Calculated properties

Q: What does GGA-PBEsol give for Sc3ZnS (Cmcm)?
A: The DOS within ~0.4 eV of EF is 0.752 states/eV per atom, the shear modulus (VRH average) is 45.32 GPa, the Hill-averaged Young's modulus is 115.1 GPa, the Voigt-Reuss-Hill Poisson ratio ν_VRH is 0.270, the aggregate compressional wave velocity VP is 6.010 km/s and the speed of sound (shear waves, polycrystal) is 3.373 km/s.

Task: estimate the r²SCAN result for the (100) surface of PtNi6Zn2 (C2/m) (15.1 Å film).
Answer: electron work function 4.2 eV

Task: estimate the GGA-PBEsol result for yttrium incorporated on the hafnium sublattice in monoclinic HfO2 (P21/c) (12.5% Y) (remark: doubtful).
Answer: total magnetization of the cell 0.186 μ_B and largest atomic spin magnetic moment 0.024 μ_B

Task: estimate the vdW-DF-cx result for P substituting for S (3-fold site) in LaCr6S8 (R-3) (1 in 16).
Answer: DOS within ~0.4 eV of EF 0.425 states/eV per atom

Q: What does GGA-PBEsol give for rhombohedral BaBi2B2O7 (R32)?
A: The average electronic part of the relative permittivity is 4.463, the long-wavelength index of refraction (isotropic average) is 2.113 and the birefringence n∥ − n⊥ relative to the optic axis is -0.300.

Task: estimate the GGA-PBEsol result for the (11-20) surface plane of trigonal BaGaGeH (P3m1) (8.6 Å film).
Answer: VBM depth below vacuum 3.7 eV

Q: What does r²SCAN give for the (101) surface of Cr2B (I4/mcm) (8.1 Å film)?
A: The electron work function is 4.3 eV.
In the lab, Cr2B (phase not stated) shows a work function of 2.58 eV (298 K).

Task: estimate the BEEF-vdW result for the (11-20) surface plane of hexagonal Hf2CSb (P63/mmc) (6.8 Å film).
Answer: DOS within ~0.2 eV of EF 0.504 states/eV per atom

Task: estimate the PBE0 result for mercury incorporated on the zinc sublattice in tetragonal Au2ZnAt4 (P-42m) (1 in 4).
Answer: theoretical largest energy gap near the Fermi level 1.604 eV and theoretical electronic gap between occupied and empty levels 1.604 eV

Task: estimate the HSE result for the (010) surface plane of orthorhombic W7Ag (Cmmm) (8.9 Å film) (remark: doubtful: it includes the strain energy of another functional's geometry).
Answer: surface energy 3.2 J/m²

Task: estimate the LDA result for tin incorporated on the selenium sublattice (site 2 of 2) in γ-InSe (1 in 14).
Answer: total magnetization of the cell 0.009 μ_B and largest atomic spin magnetic moment 0.001 μ_B

Q: What does GGA-PBEsol give for a thin film exposing the (001) face of MoRu6 (about 12 Å thick ({210} on the underlying cubic axes), with Co for the outermost Ru)?
A: The electron work function is 4.5 eV.

Q: What does GGA-PBEsol give for Ni substituting for Ge in inverse Heusler Mn2CoGe (F-43m) (1 in 8) (remark: doubtful)?
A: The substitution energy E_sub is 0.9 eV.

Task: estimate the HSE result for the (100) surface plane of tetragonal Zr4NiGa (I422) (10.0 Å film).
Answer: electron work function 3.0 eV

Task: estimate the HSE result for Zn substituting for Ge in TaGe2 (P3212) (1 in 18).
Answer: substitution energy E_sub 0.0 eV

Q: What does LDA give for the (11-20) surface plane of trigonal RbCdIrCl6 (P312) (13.0 Å film)?
A: The VBM depth below vacuum is 6.2 eV.